| Formula | Symmetry | System | experiment | Method | Remark | Result |
|---|---|---|---|---|---|---|
| iron oxyfluoride | #92 | - | FeOF (P42/mnm): ordered moment 4.8 μB (for Fe, 4.2 K) | OFR2 | not the ground state | density of electronic states g(E) within roughly 0.4 eV on either side of the Fermi level 0.725 states/eV per atom; spin polarization ratio near the Fermi energy -48.09 %; largest single-site spin moment (m_max) 3.984 μB |
| In2B6N5P3 | #156 | - | - | PBEsol | - | density of electronic states g(E) within roughly 0.4 eV on either side of the Fermi level 0.070 states/eV per atom |
| CuRh5Al9 | #146 | under 3 GPa pressure | - | PBEsol | - | density of electronic states g(E) within roughly 0.4 eV on either side of the Fermi level 0.427 states/eV per atom |
| Mg12Zn2In3Ga | #174 | under biaxial strain of +3% in the (10-10) plane, other dimensions fixed | - | AM05 | - | density of electronic states g(E) within roughly 0.4 eV on either side of the Fermi level 0.412 states/eV per atom |
| CuCoSnSe4 | #74 | under biaxial strain of +3% in the (001) plane, other dimensions fixed | - | AM05 | - | density of electronic states g(E) within roughly 0.4 eV on either side of the Fermi level 0.452 states/eV per atom |
| Ca2Bi2S7 | Imma | on the lattice of Sr2Bi2S7 | - | r2SCAN | doubtful | density of electronic states g(E) within roughly 0.4 eV on either side of the Fermi level 0.228 states/eV per atom |
| Y4SnPTe2 | Imma | - | - | r2SCAN | - | density of electronic states g(E) within roughly 0.4 eV on either side of the Fermi level 0.262 states/eV per atom; VRH shear modulus G 42.44 GPa; Hill Young's modulus EH 105.0 GPa; Hill-averaged Poisson ratio 0.237; polycrystalline P-wave velocity 4.684 km s⁻¹; shear sound speed (polycrystalline) 2.751 km s⁻¹ |
| Mn3CuPtNi7 | #47 | - | - | PBEsol | - | density of electronic states g(E) within roughly 0.4 eV on either side of the Fermi level 1.030 states/eV per atom; spin polarization ratio near the Fermi energy 17.69 %; VRH shear modulus G 98.41 GPa; Hill Young's modulus EH 254.0 GPa; largest single-site spin moment (m_max) 3.241 μB; Hill-averaged Poisson ratio 0.291 |
| PtNiGe2 | #6 | -2.4% biaxial strain parallel to (100) | - | PBEsol | - | density of electronic states g(E) within roughly 0.4 eV on either side of the Fermi level 0.331 states/eV per atom; total energy per atom referenced to zero strain 13.05 meV/atom; mean in-plane stress (negative in compression) -5.918 GPa |
| CoPdZrSi2 | #5 | - | - | r2SCAN | - | density of electronic states g(E) within roughly 0.4 eV on either side of the Fermi level 0.575 states/eV per atom; energy relative to the I-4m2 ordering -30.05 meV/atom |
| Pt3In2 | #194 | - | - | OFR2 | - | density of electronic states g(E) within roughly 0.4 eV on either side of the Fermi level 0.224 states/eV per atom |
| Cu2CdSnS4 | Aem2 | - | - | r2SCAN | - | density of electronic states g(E) within roughly 0.4 eV on either side of the Fermi level 0.223 states/eV per atom |